Calculated properties

formula; symmetry; system; theory; remark; result
Fe3Ni3Pt; I4mm; -; r²SCAN; -; "electronic density of states near the Fermi level (within about 0.4 eV) 0.789 states/eV per atom; spin polarization near the Fermi level -64.47 %; maximum local spin moment 3.154 μB"
Si6C5Ge; Pm; -; LDA; -; electronic density of states near the Fermi level (within about 0.4 eV) 0.089 states/eV per atom
SrScSb; P4/nmm; neutral native Sr interstitial, supercell of 24 atoms; MS-B86bl; -; electronic density of states near the Fermi level (within about 0.4 eV) 0.968 states/eV per atom
PdCoO2 delafossite; -; neutral Co on the Pd site, supercell of 28 atoms; GGA-PBEsol; -; "electronic density of states near the Fermi level (within about 0.4 eV) 0.503 states/eV per atom; spin polarization near the Fermi level -17.37 %; net spin magnetization integrated over the cell 1.085 μB; maximum local spin moment 1.174 μB"
Pd2Si; P4/nmm; neutral Si vacancy, 24-atom cell; GGA-PBEsol; -; electronic density of states near the Fermi level (within about 0.4 eV) 0.307 states/eV per atom
Ti6C5O; C2/m; neutral Ti-site vacancy (site 1 of 2), supercell of 36 atoms; HISS; -; electronic density of states near the Fermi level (within about 0.4 eV) 0.110 states/eV per atom
BaZn5; Cmcm; Au substituting for Zn (site 2 of 3), on 1 of 20 sublattice sites; GGA-PBEsol; -; electronic density of states near the Fermi level (within about 0.4 eV) 0.414 states/eV per atom
CaMg6In4; P-6m2; neutral Mg-site vacancy (11-fold site), supercell of 33 atoms; HSE; -; electronic density of states near the Fermi level (within about 0.4 eV) 0.318 states/eV per atom
cubic Laves phase TiCo2; -; -; AM05; -; electronic density of states near the Fermi level (within about 0.4 eV) 1.394 states/eV per atom
CoNi3Cu4; Cmm2; neutral Co-site vacancy, supercell of 32 atoms; r2SCAN+rVV10; -; "electronic density of states near the Fermi level (within about 0.4 eV) 0.811 states/eV per atom; spin polarization near the Fermi level -56.53 %; net spin magnetization integrated over the cell 11.63 μB; maximum local spin moment 2.032 μB"
Ca3AlO; Pm-3m; -; GGA-PBEsol; -; electronic density of states near the Fermi level (within about 0.4 eV) 0.556 states/eV per atom
Sr3YPd8; Cm; -; HSE; -; electronic density of states near the Fermi level (within about 0.4 eV) 0.350 states/eV per atom
La3Ni2N3P2; I4/mmm; neutral N-site vacancy (next to 1 P), supercell of 50 atoms; r²SCAN; -; electronic density of states near the Fermi level (within about 0.4 eV) 0.283 states/eV per atom
Zr2Zn3Ga3; Pmmm; -; HSE; -; electronic density of states near the Fermi level (within about 0.4 eV) 0.218 states/eV per atom
La2InBi5; Cmmm; Hg substituting for In, on 1 of 4 sublattice sites; r²SCAN; -; electronic density of states near the Fermi level (within about 0.4 eV) 0.579 states/eV per atom
Au2SeSO8; P-4; -; r²SCAN; doubtful: the average over energy may be far from the value at the Fermi level itself, and can even change the other way; electronic density of states near the Fermi level (within about 0.4 eV) 0.439 states/eV per atom